{"compound": "a-Si₃N₄ with 4.3 NH₂/nm² and 4.3 NH/nm²", "system": "reaction [CO2]H* + RuO4 → [CO2]ORuO2(OH)* at a full inhibitor layer of HCOOH (bound by HCOOH + NH2* → CHO2* + NH3; 4.3 per nm²), less one molecule per cell,, at a gas pressure of 10 Pa, in a 1.16 nm² simulation cell", "method": "transition-state theory on HSE06-D3(BJ)//r2SCAN+rVV10", "remark": "not checked against measurements; its edge-sharing tetrahedra may be unusually reactive; one patch of a glass that a learned potential made; the slab has a lower form; with estimated vibrations", "Arrhenius E_a of the reaction from the adsorbed state at 250 °C [eV]": 0.63, "log10(k/s⁻¹) from the adsorbed state at 250 °C": 5.8, "log10(k_rev/s⁻¹) at 250 °C": -16.1, "decadic logarithm of the reaction probability per incident molecule at 250 °C": -4.8}
{"compound": "non-crystalline SiO₂ with 4.1 surface OH groups per square nanometer", "system": "reaction O-H* + ZrCl4 → O-ZrCl3* + HCl at a full inhibitor layer of (dimethylamino)trimethylsilane (bound by SiMe3(NMe2) + H* → SiC3H9* + C2H7N; 2.8 per nm²), at a gas pressure of 10 Pa, in a 1.45 nm² simulation cell", "method": "transition-state theory on rev-vdW-DF2//r2SCAN+rVV10", "remark": "not checked against measurements; one patch of a glass that a learned potential made; the slab has a lower form; with estimated vibrations", "Arrhenius E_a of the reaction from the adsorbed state at 250 °C [eV]": 1.15, "log10(k/s⁻¹) from the adsorbed state at 250 °C": 0.0, "log10(k_rev/s⁻¹) at 250 °C": 10.8, "decadic logarithm of the reaction probability per incident molecule at 250 °C": -13.4}
{"compound": "TiN (100), bare", "system": "reaction RuCp2 → C10H9Ru* + H* (by C-H scission, on the surface's metal atoms; RuCp2 = bis(cyclopentadienyl)ruthenium) at a full inhibitor layer of trimethoxy(propyl)silane (bound by Si(nPr)(OMe)3 → SiC5H13O2* + CH3O*; 1.7 per nm²), less one molecule per cell,, at a gas pressure of 10 Pa, in a 1.78 nm² simulation cell", "method": "transition-state theory on optB88-vdW//r2SCAN+rVV10", "remark": "not checked against measurements; from a constrained structure, not a true saddle; with estimated vibrations", "Arrhenius E_a of the reaction from the adsorbed state at 250 °C [eV]": 0.59, "log10(k/s⁻¹) from the adsorbed state at 250 °C": 7.0, "decadic logarithm of the reaction probability per incident molecule at 250 °C": -0.8}
{"compound": "non-crystalline Al₂O₃ with 7.2 surface OH groups per square nanometer", "system": "reaction O-H* + MoO2Cl2 → O-MoO2Cl* + HCl at a full inhibitor layer of phenol (bound by phenol + OH* → C6H5O* + H2O; 3.6 per nm²), less one molecule per cell,, at a gas pressure of 10 Pa, in a 1.11 nm² simulation cell", "method": "transition-state theory on r2SCAN+rVV10", "remark": "not checked against measurements; one patch of a glass that a learned potential made; the slab has a lower form; with estimated vibrations", "Arrhenius E_a of the reaction from the adsorbed state at 400 °C [eV]": 1.03, "log10 of the first-order pre-exponential factor for reaction of the adsorbed species in s⁻¹ at 400 °C": 13.2, "log10(k/s⁻¹) from the adsorbed state at 400 °C": 5.5, "log10(k_rev/s⁻¹) at 400 °C": 9.8, "Arrhenius activation energy for product desorption into the gas phase at 400 °C [eV]": 0.42, "log10 A (s⁻¹) for desorption of the gaseous product at 400 °C": 15.8}